Simulation summary

formula & space group & case & theory & remark & surface energy [J/m²] \\
\hline
As$_2$Se$_6$S(201) & C2/m, monoclinic & - & r2SCAN+D4 & - & 0.3 \\
Au$_3$Al(NO$_2$)$_4$(NO$_3$)$_{16}$(10$\bar{1}$) & P$\bar{1}$, triclinic & - & r2SCAN+rVV10 & - & 0.3 \\
Bi$_3$Te$_4$(0001) & R$\bar{3}$m, rhombohedral & - & r2SCAN+rVV10 & - & 0.2 \\
PbSnS$_2$(110) & Pmc2$_1$, orthorhombic & - & r2SCAN+rVV10 & - & 0.4 \\
LiCa4Ga & F-43m & (311) surface & r2SCAN & - & 0.6 \\
YBO$_3$(10$\bar{2}$) & P2$_1$/c, monoclinic & - & r2SCAN+rVV10 & - & 1.1 \\
CoNi$_7$Si$_8$(10$\bar{1}$) & P$\bar{1}$, triclinic & no spin & r2SCAN & - & 2.0 \\
Mg4Hg11CrS16 & I-42m & (321) surface & r2SCAN+rVV10 & - & 0.5 \\
Rb$_2$Pb$_2$Te$_3$(411) & I2$_1$3, cubic & - & r2SCAN+rVV10 & perhaps lowered by a distortion & 0.3 \\
Na2SrAl4Si4O16 & Iba2 & (112) surface & r2SCAN & may be polar & 1.4 \\
BaMgPF(001) & P4/nmm, tetragonal & - & r2SCAN & may be polar & 0.9 \\
spinel Cu$_2$GeO$_4$(103) & - & - & r2SCAN & - & 1.3 \\
Y$_5$Pt$_2$(20$\bar{1}$) & C2/c, monoclinic & - & r2SCAN & - & 1.2 \\
Ti3SnO8 & P2/m & (102) surface & r2SCAN & - & 0.8 \\
Sr$_{23}$CaSn$_4$O$_{32}$(001) & Cmmm, orthorhombic & - & r2SCAN & - & 0.6 \\
La$_3$Pd$_6$Al$_2$(110) & Im$\bar{3}$m, cubic & - & r2SCAN & - & 1.1 \\
Ti4GeSi3 & P21/m & (014) surface & r2SCAN & - & 1.5 \\
GaAl4Sb5 & Imm2 & (100) surface & r2SCAN+rVV10 & - & 0.8 \\
GdAg$_3$Br$_6$(001) & C2, monoclinic & - & r2SCAN+rVV10 & - & 0.2 \\
Hf$_6$ON(0001) & R$\bar{3}$, rhombohedral & - & r2SCAN & - & 2.0 \\
Ta2VB4 & Immm & (114) surface & r2SCAN & - & 3.1 \\
In$_8$Tc(PF$_6$)$_7$F$_6$(10$\bar{1}$) & P1, triclinic & - & r2SCAN & may be polar & 0.1 \\
BaAg$_3$Zn$_2$(20$\bar{2}$1) & P6/mmm, hexagonal & - & r2SCAN+rVV10 & - & 0.9 \\
Sc$_4$Bi$_3$(310) & I$\bar{4}$3d, cubic & - & r2SCAN & - & 0.8 \\